First-principles data

Calculations on Dy2TeSe2 (Pnma) with HSE06 (remark: 4f levels left out) yield a calculated E_g^dir of 0.88 eV and a calculated band gap including spin-orbit coupling of 0.72 eV.